Calculated properties

Mo2S3Te, W substituting for Mo (next to 4 S and 2 Te) in a sheet, 1 in 12 by r2SCAN+rVV10 (remark: doubtful) => IP 6.2 eV
monoclinic Cl2Se2Zr (#12), two-dimensional crystal, 1 layer by rev-vdW-DF2 => IP 6.1 eV
Cs2MgI4 (I4/mmm), (100) surface, 8.7 Å film by DFT (PBEsol) => IP 5.1 eV
trigonal cesium strontium bismuth bromide CsSrBiBr6(11-20) surface (#149), 15.3 Å film by HISS => IP 7.7 eV
cubic lead telluride PbTe2(001) surface (#205), 11.4 Å film by WC => IP 4.1 eV
Pb2SnS3 (Immm), (100) surface, 4.1 Å film by DFT (LDA) => IP 4.8 eV
trigonal beryllium zinc telluride BeZnTe2(11-20) surface (#156), 4.1 Å film by PBEsol+D3(BJ) => IP 5.8 eV
monoclinic F8MgO2V2 (#12), two-dimensional crystal, 3 layers by r2SCAN+rVV10 => IP 10.2 eV
tetragonal GeSn4Te5(100) surface (#79), 14.7 Å film by r2SCAN+SOC => IP 4.4 eV
cubic sodium radium iridium hydride NaRaIrH6(110) surface (#216), 8.4 Å film by HISS+SOC (remark: doubtful: the cells may differ in a second way, such as a distortion that only some of them made, so their differences needn't come from the stated change) => IP 5.6 eV
trigonal hafnium tin sulfide Hf2SnS6 (#162), two-dimensional crystal, 1 layer by HSE12s => IP 7.4 eV
Cl2HRb3, slab model of the (11-20) surface, about 9 Å thick ({110} on the underlying cubic axes), with Tl for the outermost Rb by hybrid DFT (HSE06) => IP 4.7 eV